Computed values

Calculations on C on O's site next to Si on Hf's site in HfO2 (space group Pca21) (charge +1, spin 1/2, on the O site with 4 Hf at a mean 2.18 Å, about C1 symmetry, nucleus: O with 3 Hf at 2.02 to 2.14 Å, 3.14 Å from the atom with the most spin) with DD-PBE0 on HSE06 geometries (remark: the electron may be partly the host's own) yield an a_iso(¹⁷O) of -7.54 MHz, an anisotropic ¹⁷O hyperfine coupling constant b (A∥ = a + 2b) of -3.14 MHz, a CQ(¹⁷O) of 1.21 MHz and a Voronoi spin population of the atom of 0.024 electrons.